Crystal  Symmetry  Case  Functional  Result
Sr3CaCu2Sb2  P-4m2  -  DFT-r2SCAN  hole eff. mass (directional harmonic avg.) 0.089 m₀; polycrystalline shear modulus in the Voigt-Reuss-Hill approximation 23.34 GPa; Hill-averaged Young's modulus 58.39 GPa; E_mix (ref. Sr2CuSb and Ca2CuSb, both Fm-3m) 8.972 meV per atom; Poisson's ratio (Hill) 0.251; aggregate compressional wave velocity VP 3.819 km s⁻¹
NbPtS2Te2  -  sheet  DFT (LDA)  mean density of states in a window of roughly ±0.4 eV centred on EF 0.474 states/eV per atom
Sn2SiGeS4Se4  P1  -  r²SCAN+D3(BJ)  E_mix (ref. SnGeS2Se2 and SnSiS2Se2, both Cm) -0.158 meV per atom
Mo3S4  R-3  Mn substituting for Mo, 1 in 12  DFT-PBEsol  substitution energy E_sub 0.16 eV